PdPt5Ag2 in Immm was studied in DFT-PBEsol, where its longitudinal speed of sound in a polycrystal equals 4.312 km/s, its transverse speed of sound in a polycrystal equals 2.033 km/s and its elastic Debye temperature equals 274.8 K.